Computed values

coincidence interface of tetragonal MoSi2(110) with N-terminated wurtzite AlN(000-1), matched at 4:9 surface cells, rotated by 0.1°, AlN strained by -2.8% and -3.1% by r2SCAN+rVV10 (remark: not checked against measurements; an idealized interface; a lower structure may exist) -> energy per unit area to cleave the MoSi2 just behind its interfacial layer 3.75 J/m2
the coincidence interface of tetragonal MoSi2(110) with N-terminated TiN(111), matched at 4:9 surface cells, rotated by 0.1°, TiN strained by 0.9% and 0.6% by PBEsol (remark: not checked against measurements; an idealized interface; a lower structure may exist) -> energy per unit area to cleave the MoSi2 just behind its interfacial layer 4.60 J/m2
coincidence interface of tetragonal MoSi2(110) with Ti(0001), matched at 4:9 surface cells, rotated by 0.1°, Ti strained by 2.8% and 2.5% by PBEsol (remark: not checked against measurements; an idealized interface) -> energy per unit area to cleave the MoSi2 just behind its interfacial layer 4.13 J/m2
coincidence interface of tetragonal MoSi2(110) with N-terminated WC-type TaN(0001), matched at 4:9 surface cells, rotated by 0.1°, TaN strained by 2.8% and 2.5% by PBEsol (remark: not checked against measurements; an idealized interface) -> energy per unit area to cleave the MoSi2 just behind its interfacial layer 4.35 J/m2